First-principles data

We ran DFT (PBEsol) on MoWO6 (P2_1, No. 4) (remark: doubtful) and found that its electron effective mass m* is 0.48 m₀.
We ran DFT (PBEsol) on HfSi2N4 (Imma, No. 74) (in the GeSi2N4 lattice) and found that its electron effective mass m* is 0.31 m₀.
We ran DFT-LDA on TiAl2SrO6 (P4/mmm, No. 123) and found that its electron effective mass m* is 0.87 m₀.
We ran DFT (PBE) on SnZnO3 (R32, No. 155) and found that its electron effective mass m* is 0.19 m₀.
When SiO2 (C222_1, No. 20) is calculated with GLLB-SC, the electron effective mass m* is 0.59 m₀. When SiO2 (amorphous) is measured, the electron mass is 0.5 m_e (film, tunnelling effective mass, thermally grown thin oxide, Fowler-Nordheim tunnelling).
When AlGa4As5 (R3m, No. 160) (in the Ga4AlP5 lattice) is calculated with optB88-vdW, the electron effective mass m* is 0.07 m₀.
When rhombohedral In2O3 is calculated with DFT (PBEsol), the electron effective mass m* is 0.16 m₀. When In2O3 (cubic, Ia-3) is measured, the electron mass is 0.3 m_e.
We ran LDA (VWN) on SnSe (Cmcm) and found that its electron effective mass m* is 0.22 m₀.